Calculated properties

AbA/CaC/AbA/BcB-stacked 4-layer MoSe$_{2}$, stacking listed bottom to top, anions in uppercase by DFT (LDA) (remark: not checked against measurements) → out-of-plane distance between the interfacial atomic planes of layers 1 and 2 from the bottom 3.042 angstrom, out-of-plane distance between the interfacial atomic planes of layers 2 and 3 from the bottom 3.046 angstrom, out-of-plane distance between the interfacial atomic planes of layers 3 and 4 from the bottom 3.040 angstrom
gaseous GeHMe2, name: hydridodimethylgermanium by ωB97M-V//ωB97X-D3(BJ) → energy change on structural relaxation of the cation after vertical ionization -0.94 eV, energy of the optimised anion relative to the vertically formed anion -0.65 eV
AlCl₂F on Al-terminated Al₃Ta(110) by rev-vdW-DF2 (remark: this method missed its lab check on binding energies) → adsorption Gibbs free energy ΔG$_{ads}$(T, p) at T = 200 °C and p = 10 Pa, harmonic approximation -1.07 eV, adsorption Gibbs free energy ΔG$_{ads}$(T, p) at T = 300 °C and p = 10 Pa, harmonic approximation -0.81 eV, adsorption Gibbs free energy ΔG$_{ads}$(T, p) at T = 400 °C and p = 10 Pa, harmonic approximation -0.55 eV
OH-terminated amorphous SiO$_{2}$ (4.1 OH nm⁻²), Si atom (in C5H13O2Si; bonded to 2 O and C, and to O of the surface) of the adsorbed product of the step O-H* + Si(nPr)(OMe)3 → O-Si(nPr)(OMe)2* + MeOH, adsorbed at an areal density of 0.69/nm² by PBEsol ΔSCF on r²SCAN+rVV10 geometries (remark: not checked against measurements; one small patch, and a learned potential made the glass; the surface is metastable, as it has a lower form; the product may have lower forms) → core-level Si 2p3/2 binding-energy shift (relative to Si bonded to 3 O and C in gaseous Si(nPr)(OMe)3) 0.91 eV
Mn(NH$_{3}$)$_{3}$(H$_{2}$O)$_{3}$³⁺ (aq), octahedrally coordinated, four unpaired electrons, S = 2 by ωB97M-V/SMD//B3LYP-D4 with no outer waters → highest occupied orbital eigenvalue ε$_{H}$ -11.218 eV, lowest virtual orbital energy ε$_{L}$ (possibly a diffuse state) -2.027 eV, solvation energy ΔE$_{solv}$ in implicit solvent -1886.0 kJ mol⁻¹, μ (center-of-mass origin) 2.36 D
solid Zn(tmeda)Cl2, molecular crystal in the P21/c structure, primitive cell of 4 formula units by rev-vdW-DF2 (remark: this method missed its lab check on differences between like compounds) → Δ_subE_ZPE -3.9 kJ mol⁻¹
hydroxylated α-Al$_{2}$O$_{3}$(0001) termination with 15.3 μ-OH/nm², O atom (in C10H14IrO4; bonded to C and Ir; O-C 1.28 Å, O-Ir 1.99 Å; one of 2 alike) of the adsorbed product of the step O-H* + Ir(acac)3 → O-Ir(acac)2* + Hacac, adsorbed at an areal density of 0.73/nm² by r²SCAN on r²SCAN+rVV10 geometries (remark: the product may have lower forms) → ground-state Bader charge of O -1.10 e, final-state partial charge on O from Bader analysis, including the charge of the core hole -0.69 e, adsorbate's uptake of Bader electrons in response to core ionisation (overstates the charge transfer) 0.23, peak-to-peak variation of the initial-state oxygen 1s shift among like atoms 0.15 eV
2H-WSe2 (space group P63/mmc), interstitial N by r²SCAN+rVV10 with HSE06 band edges (remark: a lower state may be missing) → most positive thermodynamically stable charge state 1 e, lowest thermodynamically stable charge state -1 e